Calculations on Ti2IrO5 (No. 12) with DFT (r2SCAN) yield a lattice constant a of 9.805 Å, a lattice constant b of 3.954 Å and a lattice constant c of 9.756 Å.
Calculations on the point defect Cu_Ni in MnNiN2 (No. 122) (1 in 8) with DFT (r2SCAN) yield a lattice constant a of 4.285 Å, a lattice constant c of 8.446 Å, a mean distance from the doped site to its 4 nearest neighbours of 1.966 Å and a change in volume per atom of 0.618 %.
Calculations on Zr5TiZn4 (No. 123) with DFT (r2SCAN) yield a lattice constant a of 3.294 Å, a lattice constant c of 17.34 Å, a density of 6.755 g/cm³, a mean distance to the nearest neighbour of 2.892 Å and a shortest distance between two atoms of 2.873 Å.
With DFT (r2SCAN), we obtain for Hf2Si (No. 140) a lattice constant a of 6.551 Å and a lattice constant c of 5.162 Å. Measurements on Hf2Si (I4/mcm) find a = 6.48, c = 5.21 Å (tetragonal).
With DFT-PBEsol, we obtain for the point defect Er_Y in Y2NiAs2 (No. 194) (1 in 12) a lattice constant a of 4.047 Å, a lattice constant c of 14.11 Å, a mean distance from the doped site to its 9 nearest neighbours of 2.951 Å and a change in volume per atom of 0.033 %.
Calculations on the point defect Pd_Ni (next to 12 Ni) in CoNi7 (No. 225) (1 in 28) with DFT (r2SCAN) yield a lattice constant a of 7.003 Å, a mean distance from the doped site to its 12 nearest neighbours of 2.523 Å and a change in volume per atom of 1.496 %.
With DFT (r2SCAN), we obtain for Ir substituting for Pt (next to 3 Pt and 3 Te) in mitrofanovite Pt3Te4 (R-3m) (16.7% Ir) a lattice constant a of 4.001 Å, a lattice constant c of 37.11 Å, a mean distance from the doped site to its 6 nearest neighbours of 2.668 Å and a change in volume per atom of 0.167 %.
Calculations on the point defect Mg_Ca (15-fold site) in Ca2Ni12P7 (No. 174) (1 in 4) with DFT (r2SCAN) yield a lattice constant a of 8.999 Å, a lattice constant c of 3.626 Å, a mean distance from the doped site to its 15 nearest neighbours of 2.890 Å and a change in volume per atom of -0.880 %.
Calculations on the point defect Se_Bi in rhombohedral Bi2Te3 (1 in 14) with r²SCAN+rVV10 yield a lattice constant a of 4.391 Å, a lattice constant c of 31.33 Å, a mean distance from the doped site to its 6 nearest neighbours of 3.316 Å and a change in volume per atom of -1.034 %.
With DFT (r2SCAN), we obtain for a sheet of LiH2N a lattice constant a of 3.390 Å, a lattice constant b of 4.749 Å and a height between the outermost atoms of 3.372 Å.
Calculations on the point defect In_Ga in MnRh6Ga (No. 47) (1 in 4) with DFT-PBEsol yield a lattice constant a of 3.771 Å, a lattice constant b of 5.348 Å, a lattice constant c of 5.352 Å, a mean distance from the doped site to its 12 nearest neighbours of 2.732 Å and a change in volume per atom of 1.251 %.
With DFT (r2SCAN), we obtain for KAgSiF6 (P312) a lattice constant a of 5.735 Å.